DFT results

| formula | space group | case | functional | remark | result |
|---|---|---|---|---|---|
| hexagonal La2O3(0001) surface, bare | - | etch step *LaBr2 + HBr(g) → *LaBr2-Br + H (on 1 O), where Br is shared with La (HBr splitting its H-Br bond; once the site has reacted with 2 HBr), in-plane cell area of 1.20 nm² | r2SCAN+rVV10 | the saddle may be that of another motion; so low a frequency is only rough | lower bound on the transition state's imaginary frequency 93 cm-1 |
| amorphous Ga-Zn oxide (Ga:Zn = 1:1) | - | O atom (bonded to 1 Ga and 2 Zn; 2.40 Å from the defect) at an O vacancy holding two H (charge 0; as two H on metals; the missing O was bonded to 2 Ga and 1 Zn; nearest metals Ga at 1.8 Å, Ga at 1.9 Å, Zn at 2.4 Å, Zn at 2.6 Å and Ga at 3.4 Å) | HSE06 on r2SCAN geometries | such values missed their lab check; a learned potential made the glass; includes a lasting rearrangement of the glass | quadrupole coupling C_Q of ¹⁷O 3.42 MHz |
| a bilayer of WSSe (Se-W-S from the bottom) on WSSe (S-W-Se from the bottom) with its upper layer shifted 5/12 of the cell's long diagonal from AbA AbA stacking | - | under a vertical pressure of 4 GPa, sites lettered from the bottom, anions in capitals, AbA BcB is at 1/3 | r2SCAN+rVV10 | not checked against measurements | energy (enthalpy) relative to AbA BcB stacking 18.95 meV per unit cell; interlayer spacing between the facing atomic planes 3.020 Å; electrostatic potential step (vacuum above minus below) -50.3 mV |
| wurtzite GaN | P63mc | Si on Ga's site next to Zn on Ga's site, charge 0, C1 symmetry, local vibrational mode: the 8th highest of 8, in a phonon gap | r²SCAN | its lab check passed, but had no case like this | harmonic wavenumber 380 cm-1; harmonic wavenumber (³⁰Si in place of ²⁸Si at the defect's Si) 375 cm-1 |